First-principles data

[PBEsol] monoclinic BF5Ni (C2/c, monoclinic), chlorine atom occupying a fluorine lattice site (site 1 of 3), 1 in 20 (remark: not the ground state): substitution energy = 1.83 eV
[LDA] hexagonal Ni5Si (P-62m, hexagonal): computed band gap = 0.00 eV
[r2SCAN] hexagonal In3Pd2Sc3 (P-62m, hexagonal), lead atom occupying an indium lattice site, 1 in 9: lattice constant a = 7.463 Å, lattice constant c = 3.372 Å, mean distance from the doped site to its 12 nearest neighbours = 3.164 Å, change in volume per atom = 0.560 %
[r2SCAN+D3(BJ)] tetragonal Hg2S4Si (I-42m, tetragonal), (101)-oriented surface, 15.1 Å film (remark: doubtful: it includes the strain energy of another functional's geometry): surface energy = 0.25 J/m²
[GAM] La2AuAl6Ge4 (R-3m), (10-11) surface, 3.7 Å film: work function = 3.94 eV
[PBEsol+DMFT] trigonal Co5Fe6Ni (P-3m1, trigonal), (10-10)-oriented surface, 3.4 Å film: largest lasting moment of a d shell in the paramagnet = 2.763 μB, largest instantaneous moment of a d shell = 2.908 μB
[r2SCAN] tetragonal LaNNiSi (P4/nmm, tetragonal), (100)-oriented surface, 3.8 Å film: density of states within about 0.2 eV of the Fermi level = 0.283 states/eV per atom
[HSE06] akimotoite (MgO3Si), molybdenum atom occupying a magnesium lattice site, 1 in 8: computed widest gap near the Fermi level = 3.766 eV, computed gap between filled and empty levels = 1.964 eV, net spin moment of the cell = 2 μB, largest spin moment on one atom = 1.652 μB [experiment: undoped MgO3Si (enstatite, Pbca): band gap = 8.8 eV (300 K, normal-incidence specular reflectance)]
[PBEsol] Sr3Pd7Si2 (C2/m), Ga substituting for Si, 1 in 6: substitution energy = 0.25 eV
[WC] rhombohedral InPY2 (R-3m, rhombohedral), (11-20)-oriented surface, 3.9 Å film: work function = 3.29 eV
[r2SCAN] orthorhombic Al3BaCu2 (Cmcm, orthorhombic): lattice constant a = 10.89 Å, lattice constant b = 8.105 Å, lattice constant c = 5.186 Å
[r2SCAN] Co7Nb2, (001) film, about 12 Å thick, with Ni for the outermost Co (remark: doubtful): computed band gap = 0.00 eV
[PBEsol] rhombohedral Ge13Si3 (R3m, rhombohedral), bismuth atom occupying a germanium lattice site (site 9 of 13), 1 in 39 (remark: doubtful: it relaxed to a cell whose proportions differ from the given one's by over 8%): computed gap between filled and empty levels = 0.000 eV
[r2SCAN+SOC] tetragonal CuPdV3 (I4mm, tetragonal): density of states within about 0.4 eV of the Fermi level = 0.873 states/eV per atom
[PBEsol] Mn3Co (Pm-3m), Cu substituting for Co, 1 in 8 (remark: doubtful): density of states within about 0.4 eV of the Fermi level = 1.254 states/eV per atom, spin polarisation near the Fermi level = 1.32 %, net spin moment of the cell = 3.114 μB, largest spin moment on one atom = 0.915 μB
[r2SCAN+D4] trigonal Cd4Mg2S3Se3 (P3m1, trigonal), neutral sulfur vacancy (next to 3 Cd and 1 Mg), 36-atom cell, from the pure elements: formation energy = 3.68 eV
[r2SCAN+rVV10] SnSiCo6Ge4 (P6/mmm) (remark: doubtful): density of states within about 0.4 eV of the Fermi level = 0.433 states/eV per atom
[SevenNet-0+D3(BJ) (machine-learned potential)] triclinic Al4BaO8Sr (P1, triclinic): bulk modulus = 77 GPa
[PET-OMAD-S (machine-learned potential)] tetragonal Al4LaSc5 (P4/mmm, tetragonal): formation energy = -0.36 eV per atom
[HSE06] monoclinic Ba2Lu2O5 (C2/m, monoclinic): computed band gap = 4.66 eV
[HSE06] orthorhombic N6OP4 (Pnnm, orthorhombic), antimony atom occupying a phosphorus lattice site (next to 4 N), 1 in 16: computed widest gap near the Fermi level = 4.497 eV, computed gap between filled and empty levels = 4.497 eV
[HSE06] CuAl2-type Ta2Ni (I4/mcm), Al substituting for Ni, 1 in 8: substitution energy = 0.23 eV
[r2SCAN] orthorhombic F2HNa (Pnnm, orthorhombic), mercury atom occupying a sodium lattice site, 1 in 8: substitution energy = 4.96 eV
[MACE-MPA-0 (machine-learned potential)] Sb4Te3 (R-3m), Ag substituting for Sb (3-fold site), 1 in 16: substitution energy = 0.63 eV